| Crystal | Space group | System | Theory | Ca migration energy E_m (vacancy mechanism) [eV] |
|---|---|---|---|---|
| Ca2H2S3 | R-3m, rhombohedral | ion: Ca, by: vacancy, directions: 1 | PBEsol (on a learned potential's structures, which DFT didn't relax again where its forces were small, with any size correction from that potential's own relaxations) | 1.46 |